Computed values

According to DFT (r2SCAN), an O atom (bonded to 1 In and 2 Zn; 3.60 Å from the defect) at an O vacancy (charge 0; the missing O was bonded to 1 In, 1 Ga and 1 Zn; nearest metals In at 1.7 Å, Ga at 1.7 Å, Zn at 2.4 Å, Ga at 3.0 Å and Zn at 3.7 Å) in low-density non-crystalline InGaZnO4 (mass density 4.75 g/cm³) (remark: not checked against measurements; a learned potential made the glass; with the core hole its sign may differ) has an initial-state O 1s binding-energy shift (relative to its element's mean in the defect-free film) of -0.45 eV and an initial-state O 1s binding-energy shift (relative to the same atom without the defect) of 0.18 eV.